Calculated properties

Calculations on an O atom (bonded to 1 In and 2 Ga; to 2 In and 2 Ga without the defect; 3.94 Å from the defect) at an O vacancy holding one H (charge -1; as H on metal; the missing O was bonded to 2 In, 1 Ga and 1 Zn; nearest metals Zn at 1.9 Å, Ga at 2.0 Å, In at 2.6 Å, In at 2.8 Å and Ga at 3.2 Å) in low-density amorphous structure of InGaZnO4 at 5.53 grams per cubic centimetre with HSE06 on r2SCAN geometries (remark: such values missed their lab check; a learned potential made the glass; metals trap two of the electrons, and in HSE06 such forms are almost never as stable as charge +1) yield an oxygen-17 quadrupolar coupling C_Q of -3.01 MHz.
With r2SCAN, we obtain for an O atom (bonded to 2 In and 1 Ga; 2.55 Å from the defect) at interstitial H (charge -1; as H on metal; nearest metals In at 1.9 Å, Zn at 2.0 Å, In at 2.0 Å, Ga at 3.2 Å and In at 3.5 Å) in amorphous In-Ga-Zn-O (In:Ga:Zn = 4:1:1) (remark: such values missed their lab check; a learned potential made the glass; usually not the lowest form at this charge) an oxygen-17 quadrupolar coupling C_Q of 4.48 MHz and an asymmetry parameter of the nuclear quadrupole interaction of 0.49.
Calculations on an O atom (bonded to 1 In and 2 Zn at 1.89 to 2.05 Å) in amorphous In-Ga-Zn-O (In:Ga:Zn = 1:3:6) (non-defective cell, melt-quench realization 4) with r2SCAN (remark: such values missed their lab check; a learned potential made the glass; the sign means little, as η is near 1) yield an oxygen-17 quadrupolar coupling C_Q of -3.72 MHz and an asymmetry parameter of the nuclear quadrupole interaction of 1.